Within r2SCAN, MgScCu4 (F-43m) is found to have a N(E) within ~0.4 eV of E$_F$ of 0.479 states/eV per atom.